Task: estimate the r2SCANh result for triclinic Rb2Pt4Se3S3 (space group P1) (remark: doubtful: it includes the strain energy of another functional's geometry).
Answer: mixing energy relative to RbPt2Se3 and RbPt2S3 in the R-3m structure 3.486 meV/atom

Task: estimate the HSE06 result for the (100) facet of orthorhombic Ti2C (space group Pnma) (5.0 Å slab) (remark: doubtful: it includes the strain energy of another functional's geometry).
Answer: surface energy 2.75 J m-2

Q: What does optB86b-vdW give for a neutral Va_Bi center in cubic Ti6PdBi (space group Pm-3) (32 atoms/cell)?
A: The N(E) within ~0.4 eV of EF is 1.323 states/eV per atom.

Task: estimate the HSE06 result for a Hf_Ti center in rhombohedral TiTaCo3Cu (space group R3m) (1/4 substitution) (remark: doubtful: the cells may differ in a second way, such as a distortion that only some of them made, so their differences needn't come from the stated change).
Answer: substitutional energy -0.25 eV